Calculated properties

## L12 MnNi3 in No. 221, (111)-oriented surface, film thickness 6.1 Å
PBEsol results
average DOS within approximately ±0.2 eV of the Fermi level: 1.290 states/eV per atom
spin polarization near the Fermi level: -35.88 %
maximum local spin moment: 3.417 μB

## MoW2 in No. 139, (001)-oriented surface, film thickness 4.7 Å
r²SCAN results
average DOS within approximately ±0.2 eV of the Fermi level: 1.980 states/eV per atom

## titanium, film with its surfaces parallel to the (0001) planes, t ≈ 12 Å, outermost Ti atoms replaced with Al
r²SCAN results
average DOS within approximately ±0.2 eV of the Fermi level: 0.668 states/eV per atom

## B27 titanium monosilicide
PBE results
average DOS within approximately ±0.2 eV of the Fermi level: 0.308 states/eV per atom